tetragonal Al<sub>8</sub>Fe<sub>4</sub>La (I4/mmm) by PBEsol -> net magnetization 0.43 μ_B/atom
tetragonal PtDySb (I-4m2), -1% [001] uniaxial strain by PBEsol -> net magnetization 0.00 μ_B/atom